DFT results

RPBE//rev-vdW-DF2 run on HCHO* dissociation to CH2* + O* on CO/Mo(110) with 12.5 CO species/nm², simulation cell of 1.12 nm² in the surface plane (remark: not checked against measurements) finished: surface reaction energy ΔE, each adsorbate in its own cell = -1.03 eV
HSE06-D3(BJ)//r²SCAN+rVV10 run on Si(110), with one H on each top Si atom, reaction Si-H* + Ti(NMe2)4 → Si-Ti(NMe2)3* + HNMe2 (ligand exchange on a hydrogen-ended surface), 1.25 nm² cell (remark: not checked against measurements) finished: reaction energy from separated reactants to separated products = -0.13 eV
r²SCAN on r²SCAN+rVV10 geometries run on a-LaAlO3, reaction La-O + H2 → La-H + H-O of one molecule with one La-O bond, one scissile bond of 2.79 Å picked for a low-energy TS, attacked La centre bearing 6 O, departing O bearing 4 La at 87°, 127° and 130° to the scissile bond (remark: the same calculation in r2SCAN+rVV10 missed its lab check on reaction energies; a learned potential made the glass; other bonds change too; the search is unsure in glasses with a metal; the attacked bond doesn't fully break) finished: reaction energy ΔE referenced to the isolated molecule and the bare glass, negative if favorable = 0.09 eV
r²SCAN+rVV10//rev-vdW-DF2 run on MoP(PF3)* → MoP* + PF3* on the Mo/N-terminated β-Mo2N(001) surface (remark: this method puts whole depositions too far uphill) finished: surface reaction energy ΔE, each adsorbate in its own cell = 0.43 eV
r²SCAN+rVV10//rev-vdW-DF2 run on the reaction RuF* + H* → Ru* + HF* on Al/Ru-terminated RuAl(110) (remark: this method puts whole depositions too far uphill; the slab's lower magnetic state isn't used) finished: surface reaction energy ΔE, each adsorbate in its own cell = 1.62 eV
rev-vdW-DF2 run on reaction Rh(C2H4)(Cp)* → Rh(Cp)* + C2H4* on Rh(100) (remark: this method puts whole depositions too far uphill; a bond is so stretched that an adsorbate may be little more than its pieces; a pose with a barely broken bond is lower) finished: surface reaction energy ΔE, each adsorbate in its own cell = 0.23 eV
PBE0-D3(BJ) on r²SCAN+rVV10 geometries run on a-Hf2Si2O5N2, reaction Si-O + H2 → Si-H + H-O of one molecule with one Si-O bond, single Si–O bond (1.61 Å) selected for a low-lying transition state, with the Si under attack coordinated by 3 O + 1 N and the leaving O coordinated by 1 Si + 1 Hf, angle to the bond 97° (remark: the same calculation in r2SCAN+rVV10 missed its lab check on reaction energies; a learned potential made the glass; other bonds change too; the search is unsure in glasses with a metal; the attacked bond doesn't fully break) finished: reaction energy ΔE referenced to the isolated molecule and the bare glass, negative if favorable = 0.91 eV
RPBE//rev-vdW-DF2 run on CH3CH* → CH3C* + H*, Al/Cu-terminated η2-CuAl(001), axes b < c < a (remark: not checked against measurements) finished: surface reaction energy ΔE, each adsorbate in its own cell = 0.62 eV
RPBE//rev-vdW-DF2 run on reaction Mo(N(CH3)2)4* + H* → Mo(N(CH3)2)3* + HN(CH3)2* on Si-terminated hexagonal MoSi2(10-11) (remark: this method puts whole depositions too far uphill) finished: surface reaction energy ΔE, each adsorbate in its own cell = -1.50 eV
RPBE//r²SCAN+rVV10 run on α-cristobalite SiO2(101) at a single-silanol coverage of 4.9 groups/nm², etch step (*O)3Si(CF3) + HF(g) + H2O(g) → (*O)3SiF + CHF3(g) + H2O(g) (HF replacing CF3, with H2O as the proton's relay), periodic slab with a lateral area of 1.63 nm² (remark: not checked against measurements) finished: reaction energy from separated reactants to separated products = -1.95 eV
r²SCAN+rVV10//rev-vdW-DF2 run on SiBr2CH3(a) → SiBrCH3(a) + Br(a) on the Si-terminated (110) face of Mo5Si3 (remark: not checked against measurements) finished: surface reaction energy ΔE, each adsorbate in its own cell = -0.99 eV
optB88-vdW//rev-vdW-DF2 run on the reaction TaI* → Ta* + I* on Si-terminated TaSi2(10-12) precovered with 15.7 Si per nm², 1.53 nm² cell (remark: this method puts whole depositions too far uphill; the surface itself rearranges; the layer rearranges into a lower form than its reference; an adsorbed state may be short-lived; the layer is metastable) finished: surface reaction energy ΔE, each adsorbate in its own cell = 0.58 eV